First-principles data

Crystal & Symmetry & Case & Theory & Remark & Result \\
\hline
FeB-type HfSi & Pnma & - & r2SCAN + spin-orbit coupling + Boltzmann transport & the same calculation in r2SCAN missed its lab check & electron mean free path at 295 K, as ρλ over the phonon-limited resistivity (along a) 16.4 nm; electron mean free path at 295 K, as ρλ over the phonon-limited resistivity (along b) 16.3 nm; electron mean free path at 295 K, as ρλ over the phonon-limited resistivity (along c) 16.9 nm; current-weighted electron mean free path at 295 K (along a) 17.5 nm; current-weighted electron mean free path at 295 K (along b) 17.5 nm; current-weighted electron mean free path at 295 K (along c) 18.0 nm \\
clean AlN(10-10) & - & F atom (bonded to W; F-W 1.87 Å) of intact adsorbed WF6, coverage 1.08 per nm² & r2SCAN ΔSCF on r2SCAN+rVV10 geometries & its lab check passed, but had no case like this; partly dissociated, with a bond stretched by over 18%; at best metastable, as a reacted form is lower; less sure, as electrons probably drifted into a level that the hole pulls down & core-level F 1s binding energy (from the vacuum level of the adsorbate-free surface, calibrated to one measured line) 689.95 eV \\
4H-SiC & - & Ta in an interstitial position, net spin 1 μB at charge +4 and 0 μB at charge +3 & HISS & the same atoms are lower as another defect; an unsure charge correction; such values missed their lab check & relaxation energy (charge +4, from the geometry of charge +3) 0.49 eV; Huang Rhys factor (charge +4, from the geometry of charge +3) 19; effective phonon energy (charge +4, along the +4/+3 configuration coordinate) 23 meV; relaxation energy (charge +3, from the geometry of charge +4) 0.55 eV; Huang Rhys factor (charge +3, from the geometry of charge +4) 19; effective phonon energy (charge +3, along the +4/+3 configuration coordinate) 25 meV \\
monoclinic (P21/c) Hf0.5Zr0.5O2 with Ti on 6.25% of the cation sites & - & clamped to the polar phase's (001) plane at -2% biaxial strain, in its own lowest orientation, one quasi-random Hf15Zr15Ti2O64 cell & r2SCAN+rVV10 & - & effective coordination number of O 3.4; mean bond length of O 2.106 Å \\
isolated neutral Mn–Zn atom pair & - & lowest electronic state found, relative to the separate atoms & scalar-relativistic Hartree-Fock & not checked against measurements & interaction energy (1.2 Å apart) 42.97 eV; interaction energy (1.3 Å apart) 29.04 eV; interaction energy (1.4 Å apart) 20.17 eV; interaction energy (1.5 Å apart) 14.31 eV; interaction energy (1.6 Å apart) 10.32 eV; interaction energy (1.8 Å apart) 5.561 eV \\
non-crystalline HfO2 with 6.7 surface OH groups per square nanometer & - & reaction O-H* + SiPh(OMe)3 → O-SiPh(OMe)2* + MeOH (SiPh(OMe)3 = trimethoxy(phenyl)silane), 1.19 nm² cell & ωB97M-V//r2SCAN+rVV10 & not checked against measurements; one patch of a glass that a learned potential made & reaction energy (from the separated reactants to the adsorbed products) -1.38 eV; reaction energy (from the separated reactants to the separated products) -0.73 eV; desorption energy of the gaseous product 0.65 eV \\
amorphous In-Ga-Zn oxide (In:Ga:Zn = 2:1:1) & - & In atom (neighbours O at 2.04, 2.12, 2.18, 2.27 and 2.27 Å; nearest metal Ga at 3.03 Å; 2.42 Å from the defect) at an O vacancy (charge +1; the missing O was bonded to 2 In and 1 Ga; nearest metals Ga at 1.8 Å, In at 2.1 Å, In at 2.4 Å, In at 2.8 Å and Ga at 3.4 Å) & LAK on r2SCAN geometries & not checked against measurements; a learned potential made the glass; the isotropic part lacks core polarization; this form is never the stable one in HSE06 & isotropic ¹¹⁵In hyperfine coupling 51.3 MHz; principal ¹¹⁵In hyperfine value (smallest in size) 47.3 MHz; principal ¹¹⁵In hyperfine value (middle in size) 48.6 MHz; principal ¹¹⁵In hyperfine value (largest in size) 58.1 MHz \\
aqueous half-reaction [RuF(OH)4(H2O)]⁻ + H⁺ + e⁻ ⇌ [RuF(OH)3(H2O)2]⁻ & - & - & ωB97M-V/SMD//B3LYP-D4 with 12 explicit outer waters & the method's mean absolute error on like measurements is 0.19 V; a structure keeps a stray imaginary mode & standard reduction potential vs SHE 0.81 V \\
a-In–Ga–Zn–O with cation ratio In:Ga:Zn = 1:1:2 & - & O atom (bonded to 1 Ga and 3 Zn at 1.97 to 2.05 Å), defect-free, quenched sample 5 & LAK on r2SCAN geometries & such values missed their lab check; a learned potential made the glass & quadrupole coupling C_Q of ¹⁷O -2.90 MHz \\
Mo-segregated Ru(0001)/3C-SiC(111) coincidence interface, Si-terminated & - & one solute atom per 0.76 nm², matched at 4:3 surface cells, rotated by 30°, SiC strained by 1.4% and 1.4% & DFT (r2SCAN) & not checked against measurements; an idealized interface, with no sites tried inside the SiC & segregation energy from a substitutional site in bulk Ru (negative if bound) (most stable site) -0.43 eV \\
reaction Al(Cp)* → Al* + (Cp)* on Al/Sc-terminated Al3Sc(111) & - & - & r2SCAN+rVV10//rev-vdW-DF2 & the same calculation in rev-vdW-DF2 missed its lab check & activation barrier from the adsorbed reactant 0.46 eV; energy of the transition state relative to the gas-phase reactant -1.65 eV \\
the gas-phase dissociative electron attachment e⁻ + In(allyl) → In + allyl⁻ & - & - & PBE0-D3(BJ)//ωB97X-D3(BJ) & not checked against measurements; a structure keeps a stray imaginary mode & thermochemical threshold energy at 0 K 1.45 eV \\